First-principles data

r²SCAN+rVV10 gives β-phase Si₃N₄(0001) with 6.0 OH and 6.0 NH per nm² and 1.3 HF per nm² adsorbed on it (1.50 nm² supercell) (remark: a rebuilt layer, which a real surface needn't reach; from a provisional projection; the starting surface has a lower form) an average ICOHP of the H-N bonds for added H coordinated to 1 N of -8.75 eV and a mean ICOBI per H–N bond, added H with 1 N neighbors of 0.87.